DFT results

Compound  Symmetry  Case  lab value  Method  Result
ErPt  Pm-3m  -  ErPt (phase not stated): formation enthalpy = -237 kJ/mol (298 K, high temperature calorimetry)  r2SCAN  formation energy -1.37 eV/atom
Sc$_2$Co$_3$Si$_5$  C2/c  dilute Ga solute  -  r2SCAN  heat of solution of Ga 0.03 eV; heat of solution of Ga at saturation 0.18 eV; change of volume by one atom of Ga 2.9 Å³; excess of the heat at saturation over that from the element 0.15 eV